Simulation summary

[r2SCAN+rVV10] SnHgBaTe4 (Ama2, no. 40): total magnetic moment per atom = 0.00 Bohr magnetons per atom